Formula  System  Functional  Result
gaseous GeMe3(OCH2CF3)  name: trimethyl(2,2,2-trifluoroethoxy)germane  ωB97X-D3(BJ)  r(Ge-C) (center to ligand) 1.945 Å; Ge–O distance 1.813 Å; min ∠C-Ge-C 112 degrees; largest ∠C–Ge–C 113 degrees; smallest C–Ge–O valence angle 103 degrees; largest ∠C–Ge–O 109 degrees
gaseous GeMe2F2  name: difluorodimethylgermane  ωB97X-D3(BJ)  r(Ge-C) (center to ligand) 1.925 Å; r(Ge-F) (center to ligand) 1.741 Å; C–Ge–C valence angle 121 degrees; angle between the Ge–C and Ge–F bonds 108 degrees; F–Ge–F valence angle 104 degrees